Computed values

Calculations on AuO₃Ta in No. 167 with N12 yield a reciprocal of the direction-averaged inverse hole effective mass of 1.302 m_0, a G_H of 74.99 GPa, a modulus of elasticity (Hill average) of 201.7 GPa, a C11 of 312.7 GPa and a C12 of 149.2 GPa.

With DFT-PBEsol, we obtain for Ba₂SSe₃ in No. 1 a reciprocal of the direction-averaged inverse hole effective mass of 1.077 m_0, a G_H of 10.32 GPa, a modulus of elasticity (Hill average) of 28.33 GPa, a Poisson's ratio (Voigt–Reuss–Hill average) of 0.372, a polycrystalline longitudinal sound velocity of 3.229 km/s and a S-wave velocity of the polycrystalline material of 1.456 km/s.

Calculations on MgCdZnSe3 in P3m1 with DFT-PBEsol yield a reciprocal of the direction-averaged inverse hole effective mass of 0.281 m_0, a G_H of 17.92 GPa, a modulus of elasticity (Hill average) of 48.34 GPa, a C11 of 81.80 GPa and a C12 of 40.53 GPa.

Calculations on SiGe3S4Se4 in P1 with DFT (LDA) (remark: doubtful) yield a reciprocal of the direction-averaged inverse hole effective mass of 0.979 m_0.

Calculations on Br₄ClIIn₄Rb₂ in No. 65 with DFT-PBEsol yield a reciprocal of the direction-averaged inverse hole effective mass of 0.427 m_0 and an ω_max(Γ) of the simulation cell of 138.6 cm^-1.

With DFT-r2SCAN, we obtain for Cd₅Se₂Te₄Zn in No. 8 a reciprocal of the direction-averaged inverse hole effective mass of 0.266 m_0.

Calculations on Ag₂CdSe₂SiTe₂ in No. 5 with mBJ yield a reciprocal of the direction-averaged inverse hole effective mass of 1.048 m_0.

Calculations on Au₄BaO₄Sr in No. 119 with r2SCAN+D3(BJ)-ATM yield a reciprocal of the direction-averaged inverse hole effective mass of 0.396 m_0 and an ω_max(Γ) of the simulation cell of 549.6 cm^-1.

With DFT-PBEsol, we obtain for Br₂I₄InNaSr₂ in No. 1 a reciprocal of the direction-averaged inverse hole effective mass of 3.184 m_0, a G_H of 4.47 GPa, a modulus of elasticity (Hill average) of 12.31 GPa, an ω_max(Γ) of the simulation cell of 156.9 cm^-1, a ΔH_mix relative to NaSr₂InBr₆ (R3) and NaSr₂InI₆ (R3) of 6.600 meV per atom and a Poisson's ratio (Voigt–Reuss–Hill average) of 0.377.

With HSE06+D3(BJ), we obtain for In2Ga2STeSe2 in Pm a reciprocal of the direction-averaged inverse hole effective mass of 0.295 m_0, a G_H of 19.58 GPa, a modulus of elasticity (Hill average) of 48.39 GPa, an ω_max(Γ) of the simulation cell of 309.6 cm^-1, a ΔH_mix relative to In₂Ga₂SSe₃ (Pm) and In₂Ga₂STe₃ (Pm) of 8.600 meV per atom and a Poisson's ratio (Voigt–Reuss–Hill average) of 0.236.

With DFT-PBEsol, we obtain for O₆SbScSr₂ in No. 12 (remark: doubtful) a reciprocal of the direction-averaged inverse hole effective mass of 1.955 m_0.

Calculations on CsRbS in No. 216 with MS1 (remark: doubtful) yield a reciprocal of the direction-averaged inverse hole effective mass of 2.679 m_0.

Calculations on O₃Sn₂Zn in No. 11 with DFT-r2SCAN (remark: doubtful) yield a reciprocal of the direction-averaged inverse hole effective mass of 2.307 m_0.

Calculations on LiCaTeI in R3m with DFT-r2SCAN (remark: doubtful: two programs disagree under PBEsol) yield a reciprocal of the direction-averaged inverse hole effective mass of 1.776 m_0.

Calculations on CdI₂Mg in No. 194 with DFT (LDA) yield a reciprocal of the direction-averaged inverse hole effective mass of 0.757 m_0.

With BEEF-vdW, we obtain for AgCl₇Cs₂ in No. 139 (remark: doubtful) a reciprocal of the direction-averaged inverse hole effective mass of 1.614 m_0.